Computed values

Calculations on Mg/O co-substituted wurtzite Al0.75Sc0.25N (2.08% of cation sites Mg, 2.08% of anion sites O) (zero stress, one Al35Sc12MgN47O special quasirandom structure (SQS)) with r2SCAN+rVV10 yield a (Z*11 + Z*22)/2 of N, mean, with axis 3 along c of -2.70 e, a Z*33(N), mean, with axis 3 along c of -2.84 e, a (Z*11 + Z*22)/2 of O, mean, with axis 3 along c of -2.27 e and a Z*33(O), mean, with axis 3 along c of -2.56 e.
With r2SCAN+rVV10, we obtain for one Ag atom on free-standing monolayer 1H-WS2 with a vacancy of one W and three of its S neighbours (cut from the upper face) (remark: this method missed its lab check) a −ΔE_ads at the most stable site, relative to the free atom of 2.58 eV, a transition-state energy for penetration relative to the free atom of -2.16 eV, an energy change on moving one Ag atom from the bulk to its most stable site of 0.58 eV, a transition-state energy for passing through the sheet, relative to bulk Ag of 1.01 eV, an energy at the global minimum site vs. adatom on the pristine sheet of -1.88 eV and a saddle-point energy for permeation through the sheet, relative to an adatom on the pristine sheet of -1.45 eV.
Calculations on an O atom (bonded to 3 In and 1 Ga at 2.13 to 2.20 Å) in a-InGaZnO (In:Ga:Zn = 5:1:3) (no defects, quench #4) with HSE06 on r2SCAN geometries (remark: such values missed their lab check; a learned potential made the glass) yield a ¹⁷O quadrupole coupling C_Q (eQV_zz/h) of -1.88 MHz.
With DFT (r2SCAN), we obtain for Ar_i migration in copper [Fm-3m, No. 225] (at rest Ar takes a site of Cu and pushes that atom out, at the highest saddle for diffusion in three dimensions, Ar next to 7 Cu) a lower vibrational energy ħω of Ar perpendicular to the migration path (host atoms fixed) of 37 meV and an energy ħω of the higher of the two Ar modes transverse to the diffusion path (frozen lattice) of 37 meV.
Calculations on an excess fluorine atom in a-Ti35Al15N50 (no ZPVE, mean of per-cell values) with DFT (r2SCAN) (remark: not checked against measurements; the glass itself settled at a saddle, which makes this unsure; for H in metallic glasses such barriers are mostly above the measured ones; a learned potential made the glass) yield a per-atom permeation barrier relative to gaseous F2 of -2.32 eV.
Calculations on an O atom (bonded to 1 In and 2 Ga at 1.85 to 2.13 Å) in InGaZnO4 (amorphous, low density, 5.53 g/cm³) (no defects, quench #5) with DFT (r2SCAN) (remark: such values missed their lab check; a learned potential made the glass) yield a ¹⁷O quadrupole coupling C_Q (eQV_zz/h) of 3.50 MHz and a η (EFG) of 0.36.
Calculations on bis(cyclopentadienyl)cobalt adsorbed on a full inhibitor layer of bis(dimethylamino)dimethylsilane (bound by SiMe2(NMe2)2 + H* → SiC4H12N* + C2H7N; 2.1 per nm²), less one molecule per cell, on amorphous SiO2 with 4.1 OH per nm² (1.45 nm² cell) with transition-state theory on r2SCAN+rVV10 (remark: not checked against measurements; one patch of a glass that a learned potential made; the reference layer relaxed to a lower form; the slab has a lower form; with estimated vibrations) yield an activation energy of non-dissociative desorption at 250 °C (Arrhenius) of 0.55 eV, a log10 A (s⁻¹), molecular desorption, 250 °C of 16.2, a log10 of the molecular desorption rate constant in s⁻¹ at 150 °C of 9.5, a log10 of the molecular desorption rate constant in s⁻¹ at 250 °C of 10.8 and a log10 of the molecular desorption rate constant in s⁻¹ at 350 °C of 11.7.
Calculations on the splitting of adsorbed SiH3N(C(CH3)(NCH3))(CH3) into surface-bound SiH3 and N,N'-dimethylacetamidinate fragments on the (10-15) face of ruthenium (Me-amd: N,N'-dimethylacetamidinate) with harmonic transition-state theory on r2SCAN+rVV10//rev-vdW-DF2 (remark: the same calculation in rev-vdW-DF2 missed its lab check on barriers; it probably has a faster way to split; further bonds break past the saddle) yield a log10 of the forward rate coefficient in s⁻¹ at 200 °C of 3.5, a log10 of the forward rate coefficient in s⁻¹ at 300 °C of 5.2, a log10 of the forward rate coefficient in s⁻¹ at 400 °C of 6.5, a log10 of the reverse reaction rate per site in s⁻¹ at unit coverages and 300 °C of 2.0 and a log10 of the reaction probability per gas-surface collision at 300 °C of 0.0.
With RPBE//rev-vdW-DF2, we obtain for *Mo(OH) → *MoO + *H over Mo(111) (remark: this method puts whole depositions too far uphill) a ΔE of reaction with adsorbates at infinite separation of -0.49 eV.
Calculations on the P-H pair (P_Si–H_i) in hafnon (hafnium orthosilicate) (minimum-energy configuration at every charge state) with DD-r2SCAN (remark: the pair may not be bound; not checked against measurements) yield a (2+/0) transition level above the valence band of 5.05 eV, a shift per unit pressure of the (+2/0) defect level measured from the valence band edge, ET − EV of -3 meV/GPa and a d(EC − ET)/dp, +2/0 level of 28 meV/GPa.
Calculations on a substrate-free HfO2 film 8 cation layers thick, cut parallel to the (011) plane of the monoclinic P21/c crystal (each face losing 3 O per 37 Å² and gaining 2 F for every O lost) with r2SCAN+rVV10 (remark: not checked against measurements) yield a cation interlayer distance d_1,2, counted from the surface and averaged over the two sides of the slab of 1.698 Å, a cation interlayer distance d_2,3, counted from the surface and averaged over the two sides of the slab of 2.067 Å, a cation interlayer distance d_3,4, counted from the surface and averaged over the two sides of the slab of 1.536 Å and a cation interlayer distance d_4,5, counted from the surface and averaged over the two sides of the slab of 2.124 Å.
With CCSD(T)//ωB97X-D3(BJ), we obtain for the gas-phase dissociation Si(allyl)Cl3 → SiCl3 + allyl (remark: not checked against measurements) a ΔE_diss(0 K) of 3.36 eV.